DFT (LDA) gives HfTaB2 in P4/mmm a formation energy from the elements of -0.6 eV/atom.